Calculated properties

formula & symmetry & system & theory & remark & result \\
\hline
Nb$_{0.25}$Sc$_{0.75}$B$_2$ & P6/mmm & configurationally random alloy & r2SCAN & - & mixing energy per atom (ΔE$_{mix}$) -73.9 meV atom⁻¹; interaction parameter Ω -1.182 eV per shared site; density 4.47 g/cm^3; (V − V$_{Vegard}$)/V$_{Vegard}$ -1.2 % \\
Ag0.492Al0.508 & Fm-3m & random alloy & r2SCAN & - & mixing energy per atom (ΔE$_{mix}$) -1.1 meV atom⁻¹; interaction parameter Ω -0.004 eV per shared site; density 6.75 g/cm^3; (V − V$_{Vegard}$)/V$_{Vegard}$ -0.9 % \\
Y$_{0.1}$Sc$_{0.9}$VO$_4$ & I4$_1$/a & configurationally random alloy & r2SCAN & - & mixing energy per atom (ΔE$_{mix}$) 3.5 meV atom⁻¹; interaction parameter Ω 0.235 eV per shared site; density 4.31 g/cm^3; (V − V$_{Vegard}$)/V$_{Vegard}$ 0.0 % \\
(Mg$_{0.738}$Ni$_{0.262}$)$_2$Si & Fm-3m & configurationally random alloy & r2SCAN & The cell didn't keep the structure that is given, since its atoms moved up to 1.8 Å from their sites, so its values are those of a distorted form & mixing energy per atom (ΔE$_{mix}$) 133.6 meV atom⁻¹; interaction parameter Ω 1.037 eV per shared site; density 2.85 g/cm^3; (V − V$_{Vegard}$)/V$_{Vegard}$ -0.4 % \\
V3Ge0.75Al0.25 & Pm-3n & random alloy & r2SCAN & - & mixing energy per atom (ΔE$_{mix}$) 1.6 meV atom⁻¹; interaction parameter Ω 0.035 eV per shared site; net spin magnetization 0.00 Bohr magnetons per atom; density 6.57 g/cm^3; (V − V$_{Vegard}$)/V$_{Vegard}$ 0.2 % \\
Pt0.619Ti0.381Se2 & P-3m1 & random alloy & r²SCAN+rVV10 & - & mixing energy per atom (ΔE$_{mix}$) 39.1 meV atom⁻¹; interaction parameter Ω 0.497 eV per shared site; net spin magnetization 0.00 Bohr magnetons per atom; density 7.37 g/cm^3; (V − V$_{Vegard}$)/V$_{Vegard}$ 3.4 % \\
Bi$_6$Sb$_2$Te$_9$ & R-3m & configurationally random alloy & r²SCAN+rVV10 & - & mixing energy per atom (ΔE$_{mix}$) 0.8 meV atom⁻¹; interaction parameter Ω 0.009 eV per shared site; density 7.51 g/cm^3; (V − V$_{Vegard}$)/V$_{Vegard}$ 0.1 % \\
V$_{0.25}$Nb$_{0.75}$B$_2$ & P6/mmm & configurationally random alloy & r2SCAN & - & mixing energy per atom (ΔE$_{mix}$) 21.7 meV atom⁻¹; interaction parameter Ω 0.347 eV per shared site; density 6.46 g/cm^3; (V − V$_{Vegard}$)/V$_{Vegard}$ 0.7 % \\